Computed values

[PBE0-D3(BJ)//ωB97X-D3(BJ)] gas-phase dissociative ionization e⁻ + MoCp2F → MoCpF⁺ + Cp + 2 e⁻ (remark: not checked against measurements): 0 K thermochemical threshold energy = 9.87 eV
[B2GP-PLYP-D3(BJ)//ωB97X-D3(BJ)] the gas-phase dissociative electron attachment e⁻ + MgCl(SMe) → Mg(SMe) + Cl⁻ (remark: not checked against measurements): 0 K thermochemical threshold energy = 1.18 eV
[B2GP-PLYP-D3(BJ)//ωB97X-D3(BJ)] gas-phase dissociative electron attachment e⁻ + BCl2(NEtMe) → BCl(NEtMe) + Cl⁻ (remark: not checked against measurements): 0 K thermochemical threshold energy = 1.58 eV
[B2GP-PLYP-D3(BJ)//ωB97X-D3(BJ)] gas-phase dissociative ionization e⁻ + SnH2(vinyl) → SnH(vinyl)⁺ (rearranged) + H + 2 e⁻ (remark: not checked against measurements): 0 K thermochemical threshold energy = 8.33 eV
[B2GP-PLYP-D3(BJ)//ωB97X-D3(BJ)] gas-phase DEA channel NbCl5(CO) + e⁻ → NbCl5⁻ + CO (remark: not checked against measurements): 0 K thermochemical threshold energy = -2.69 eV
[B2GP-PLYP-D3(BJ)//ωB97X-D3(BJ)] electron-impact ion-pair formation from gas-phase AlH(AsH3) giving Al(AsH3)⁺ and H⁻ (remark: not checked against measurements; the neutral has a lower form): 0 K thermochemical threshold energy = 7.74 eV
[r2SCAN-D4//ωB97X-D3(BJ)] gas-phase dissociative electron attachment e⁻ + ReO2Me → ReO2⁻ + CH3 (remark: not checked against measurements): 0 K thermochemical threshold energy = 1.00 eV
[ωB97M-V//ωB97X-D3(BJ)] the gas-phase dissociative ionization e⁻ + GeF2Cl2 → GeFCl2⁺ + F + 2 e⁻ (remark: not checked against measurements): 0 K thermochemical threshold energy = 14.01 eV